{"formula": "WMoIrAg", "sg": "Pmm2, orthorhombic", "case": "neutral tungsten on the silver site (WAg) (next to 4 Ag, 6 Mo and 2 W), 32-site supercell", "xc": "HISS", "density of states within about 0.4 eV of the Fermi level [states/eV per atom]": 0.535}
{"formula": "YbOs₂", "sg": "P6₃/mmc, hexagonal", "case": "neutral osmium vacancy (VOs) (12-fold site), 36-site supercell", "xc": "DFT (r2SCAN)", "mean outward shift of the defect site's first shell of neighbours [Å]": -0.013, "largest shift of a host atom [Å]": 0.124}
{"formula": "(110) Ti₃IrO surface", "sg": "Cmcm, orthorhombic", "case": "d_slab = 8.6 Å", "xc": "DFT (r2SCAN)", "mean distance to the nearest neighbour [Å]": 2.146, "distance between the film's outermost nuclei [Å]": 7.635, "shortest distance between two atoms [Å]": 2.002}
{"formula": "(110) Mg₂Y₃ surface", "sg": "P4/mmm, tetragonal", "case": "d_slab = 10.4 Å", "xc": "PET-MAD-S 1.6 (machine-learned potential)", "surface energy [J/m2]": 0.98}
{"formula": "WReS₃Se", "sg": "Cm, monoclinic", "case": "2D sheet, 1 layer thick", "xc": "DFT (LDA)", "remark": "doubtful", "work function [eV]": 4.16}
{"formula": "(101̄0) Y₃RhAl₃Sn₂ surface", "sg": "P6̄2m, hexagonal", "case": "d_slab = 18.6 Å", "xc": "vdW-DF3-opt2", "work function [eV]": 3.66}
{"formula": "Sc3Au2Cu", "sg": "P-3m1", "xc": "rSCAN", "density of states within about 0.4 eV of the Fermi level [states/eV per atom]": 0.706}
{"formula": "TaCoNi₂", "sg": "I4̄m2, tetragonal", "xc": "DFT (PBEsol)", "bulk modulus [GPa]": 252}